Computed values

Q: What does r²SCAN give for NiCr$_2$Te$_3$ (R$\bar{3}$c, no. 167)?
A: The largest atomic moment is 3.59 μB, the magnetisation is 0.53 T, the size of the spin polarisation at Fermi level is 100 % and the lead of parallel spins over the best other order is 45 meV per magnetic atom.

Q: What does r2SCAN+U give for Ca3CoAs4O14 (C2) (remark: the magnetic order is undecided)?
A: The largest atomic moment is 2.65 μB, the magnetisation is 0.12 T and the lead of parallel spins over the best other order is 0.0 meV per magnetic atom.